First-principles data

DFT-LDA predicts that Mg2BeCd3Te6 (space group P3m1) has a hole mass (harmonic mean over directions) of 0.253 m_e.

HSE12s predicts that Ag$_3$LaO$_4$ (space group Pm$\bar{3}$n) (in the LaCu$_3$O$_4$ lattice) has a theoretical band gap of 0.00 eV.